Crystal & Symmetry & System & Method & Remark & E_form [eV] \\
\hline
La2PoH4 & R-3m & neutral La vacancy defect, 49-atom supercell, elemental reference states & HSE06 & doubtful: it includes the strain energy of another functional's geometry & 7.73 \\
TiP2S6 & R3 & neutral S vacancy defect (site 1 of 2), 36-atom supercell, elemental reference states & rVV10 & - & 1.34 \\